Calculated properties

## PtNi<sub>4</sub>Cu<sub>4</sub> (I4/mmm, no. 139)
HSE03 results
theoretical band gap E<sub>g</sub>: 0.00 eV

## Cs<sub>2</sub>MoBr<sub>6</sub> (Fm-3m, no. 225)
hybrid DFT (HSE06) results
largest atomic spin magnetic moment: 1.760 μB